RhZn₄ (space group No. 87) by r²SCAN => volume 13.6 Å³/atom
Pd₆Zn₂Bi (space group No. 12) by r²SCAN => mean Bader basin volume (Pd) 16.8 Å³, mean Bader basin volume (Zn) 11.6 Å³, mean Bader basin volume (Bi) 20.9 Å³
Ca2Co2RhIr2B4 (space group Fmmm) by r²SCAN => formation energy -0.53 eV/atom
Sc₃Ru₃Ge₂P (space group No. 189) by r²SCAN => bulk modulus 165 GPa